DFT results

Formula & Space group & Method & Remark & Heat of formation [eV atom⁻¹] \\
\hline
V4ZnC2As & P-6m2 & LDA & doubtful: it includes the strain energy of another functional's geometry & -0.5 \\
trigonal CaB₂O₃F₂ & P31m & PBEsol & - & -3.0 \\
cubic Mo₁₂As₃P & Fm-3 & PBEsol & - & -0.1 \\
orthorhombic CdPbAs₂ & Amm2 & SG4 & doubtful: it includes the strain energy of another functional's geometry & 0.2 \\
Ta2Mo3 & I4/mmm & PET-OMat-S (machine-learned potential) & - & -0.2 \\
TlCdSbBr6 & P312 & HSE06 & - & -0.9 \\
monoclinic PbHgSSe & P2/m & MS0 & - & -0.2 \\
In2Si2O7 & C2/m & r²SCAN & - & -2.5 \\
trigonal LaSiNbO₆ & P-31c & WC & doubtful: it includes the strain energy of another functional's geometry & -3.0 \\
hexagonal Nb₄B₂TiSe & P-6m2 & RPA@r²SCAN & - & -0.5 \\
trigonal Mn₃Fe₂Ni & P3m1 & PBEsol & - & 0.0 \\
orthorhombic Cu₂SiSe₂Te & Imm2 & PBEsol & - & -0.2 \\